DFT results

| formula | symmetry | lab value | method | result |
|---|---|---|---|---|
| Tl3Mn3VS8 | R-3m | - | HSE06 | calculated gap of one spin 1.01 eV |
| CsGdO2 | P6_3/mmc | - | r2SCAN | electrons per atom (filled shells, Cs 5p) 5.9; band centre from the valence band top (filled shells, Cs 5p) -7.99 eV; electrons per atom (filled shells, Gd 5d) 1.2; band centre from the valence band top (filled shells, Gd 5d) -1.70 eV; electrons per atom (filled shells, Gd 4f) 7.1; band centre from the valence band top (filled shells, Gd 4f) -2.17 eV |
| WO3 | P2_12_12_1 | WO3 (P21/c): smallest direct gap = 3.5 eV (direct optical gap, photoelectrochemical); WO3 (phase not stated): band gap = 2.6 eV (direct) | GW (G₀W₀@r²SCAN) | calculated least direct gap 3.31 eV; quasiparticle weight at valence top 0.73; quasiparticle weight at conduction bottom 0.79; calculated band gap with spin-orbit coupling 3.23 eV; calculated least direct gap with spin-orbit coupling 3.24 eV |
| BaSi2O2N2 | Cmc2_1 | - | r2SCAN | quadrupole coupling size (N) 1.79 MHz; highest NQR line (N) 1.38 MHz |
| La6GeTe5 | C2/m | - | r²SCAN+rVV10 | mean Bader charge (La) 1.52 e; mean Bader charge (Ge) -2.02 e; mean Bader charge (Te) -1.42 e |
| SrAg6Sb2 | P4/mmm | - | r2SCAN | wavelength (dip in reflectance) 610 nm; reflectance (dip in reflectance) 42 % |
| RbK2HoV2O8 | P-3m1 | - | r2SCAN | hole mass (in the ab plane) 3.5 m_e; hole mass (along c) 3.6 m_e |
| Sr4Fe2WMoO12 | P-1 | - | r²SCAN+U | net magnetic moment 0.00 μB per atom |
| Zn8TeSe7 | F-43m | - | r2SCAN | electron density of states mass 0.13 m_e; effective density of conduction states at 300 K 1.2e+18 per cm³; distance to the next conduction band 1.01 eV; hole mass 0.64 m_e; hole density of states mass 1.8 m_e; effective density of valence states at 300 K 6.1e+19 per cm³ |
| V6RuSi | Pm-3 | - | r2SCAN | mean Bader basin volume (V) 11.0 Å³; mean Bader basin volume (Ru) 20.3 Å³; mean Bader basin volume (Si) 17.9 Å³ |
| RbKBr2 | R-3m | - | r²SCAN+rVV10 | field gradient Vzz (Rb) -0.90 ×10²¹ V/m²; field gradient's asymmetry (Rb) 0.00; quadrupole coupling size (Rb) 2.92 MHz; highest NQR line (Rb) 1.46 MHz; field gradient Vzz (K) 0.30 ×10²¹ V/m²; field gradient's asymmetry (K) 0.00 |
| Pd2Pt8Sb | C2/m | - | r2SCAN | volume 15.6 Å³ per atom |
| MgNiCu2 | P4/mmm | - | r2SCAN | interband ε2 (0.5 eV) 49; interband ε2 (0.75 eV) 43; interband ε2 (1 eV) 35; interband ε2 (1.25 eV) 28; interband ε2 (1.5 eV) 23; interband ε2 (2 eV) 19 |
| Ca3Pt2Bi3 | Cmcm | - | r²SCAN+rVV10 | calculated band gap 0.00 eV |
| Ag4AuGa3 | I4/mmm | - | r2SCAN | electrons per atom (filled shells, Ag 4d) 9.8; band centre from the Fermi level (filled shells, Ag 4d) -5.21 eV; electrons per atom (filled shells, Au 5d) 9.7; band centre from the Fermi level (filled shells, Au 5d) -4.77 eV; electrons per atom (filled shells, Ga 4s) 1.3; band centre from the Fermi level (filled shells, Ga 4s) -6.28 eV |
| Sr4Mg3 | I4/mmm | - | r2SCAN | interband ε2 (3 eV) 4.0; interband ε2 (5 eV) 1.4 |
| ScHfZnAl | P4mm | - | r2SCAN | permittivity at 633 nm (ε1) 1.1; permittivity at 633 nm (ε2) 26 |
| Co2CrAl | Fm-3m | - | r2SCAN | elastic constant (C11) 303 GPa; elastic constant (C12) 172 GPa; elastic constant (C44) 170 GPa |
| RbAgTiF6 | P312 | - | r2SCAN | electron mass (in the ab plane) 30 m_e |
| Sr3Cu2Cd2As4 | P-3m1 | - | HSE06 | calculated least direct gap 0.82 eV; calculated band gap with spin-orbit coupling 0.79 eV |
| Sb(TeO3)Cl | Pnma | - | r²SCAN+rVV10 shifted to the HSE06 gap | refractive index at 589 nm (along a) 2.10; refractive index at 589 nm (along b) 2.23; refractive index at 589 nm (along c) 2.18 |
| TaFe5Pt6 | Cmmm | - | r2SCAN | mean Bader basin volume (Ta) 12.1 Å³; mean Bader basin volume (Fe) 10.4 Å³; mean Bader basin volume (Pt) 17.9 Å³ |
| Ag3BrCl2 | Cc | - | r²SCAN+rVV10 | hole mass (at 5° from the normal to the bc plane) 2.0 m_e; hole mass (along b) 2.6 m_e; hole mass (at 5° from c) 4.9 m_e |
| Pd2RhTe4 | C2/m | - | r2SCAN | states at the Fermi level per eV per atom of its element (Pd 4d) 0.37; states at the Fermi level per eV per atom of its element (Rh 4d) 0.43; states at the Fermi level per eV per atom of its element (Te 5s) 0.046; states at the Fermi level per eV per atom of its element (Te 5p) 0.49 |
| Ca2Au6In | P-3m1 | - | r2SCAN | width of hyperbolic range 0.00 eV; mean interband ε2 from 800 to 2500 nm 49 |
| Ba3Ag4In4 | C2/m | - | r2SCAN | states at the Fermi level per eV per atom of its element (Ba 5d) 0.60; states at the Fermi level per eV per atom of its element (Ag 4d) 0.056; states at the Fermi level per eV per atom of its element (In 5s) 0.041; states at the Fermi level per eV per atom of its element (In 5p) 0.95 |
| RbPbTaS4 | P2_1/m | - | r²SCAN shifted to the HSE06 gap with spin–orbit coupling | onset of direct absorption at 1 per μm 3.13 eV; calculated onset above band gap 0.07 eV; onset of direct absorption at 10 per μm 3.32 eV; direct absorption at 589 nm 0.00 per μm; efficiency of an ideal solar cell 0.5 μm thick by direct absorption 3.1 % |
| Sc2Pd2Au | P4/mbm | - | r2SCAN | resistivity times mean free path along worst axis 14.3 ×10⁻¹⁶ Ω m² |
| LaAu4In2 | I4/mmm | - | r2SCAN | reflectance (450 nm) 62 %; reflectance (550 nm) 66 %; reflectance (633 nm) 67 %; reflectance (650 nm) 66 % |
| C4H5F2NO2 | P2_1/c | - | r²SCAN+rVV10 | mean Bader basin volume (C) 5.8 Å³; mean Bader basin volume (H) 4.9 Å³; mean Bader basin volume (O) 14.7 Å³; mean Bader basin volume (N) 13.9 Å³; mean Bader basin volume (F) 14.9 Å³ |
| pyrochlore Tl2Ge2O7 | - | - | r2SCAN | energy above hull 0.0 meV/atom; cohesive energy 4.24 eV/atom; density 9.07 g/cm³; formation energy with spin-orbit coupling -1.332 eV/atom |
| Cs2Np2O7 | C2/m | - | r2SCAN | electron density of states mass 7.1 m_e; effective density of conduction states at 300 K 4.7e+20 per cm³; distance to the next conduction band of its spin 0.13 eV; hole mass 21 m_e; hole density of states mass 19 m_e; effective density of valence states at 300 K 2.1e+21 per cm³ |